Calculated properties

Task: estimate the r2SCAN+rVV10 result for tetragonal In₄SbTe₃ (I4/mmm).
Answer: DOS(EF) 0.33 per eV per atom

Q: What does r²SCAN give for tetragonal In₅PdRh₄ (P4/mmm)?
A: The DOS(EF) is 0.38 per eV per atom.

Q: What does r²SCAN give for orthorhombic Ga₅MgPd₂ (Immm)?
A: The DOS(EF) is 0.31 per eV per atom.

Task: estimate the r²SCAN result for tetragonal ScSnTi (P4/nmm).
Answer: DOS(EF) 0.63 per eV per atom